Computed values

Fe2CoCuB4 (Imm2), -0.8% uniaxial strain along [100] by MACE-MPA-0 (machine-learned potential) -> energy relative to the unstrained cell 0.329 meV/atom, uniaxial stress, positive in tension -1.670 GPa
LaYbH2O4 (Pm, No. 6), -0.8% biaxial strain parallel to (100) by PET-OMat-S (machine-learned potential) -> volume 11.9 Å³/atom
NpSb2 (P4/nmm, No. 129) by r2SCAN meta-GGA (remark: not the ground state) -> formation energy -0.62 eV/atom
BaCF (C2/m, No. 12) by GGA-PBEsol -> formation energy -1.85 eV/atom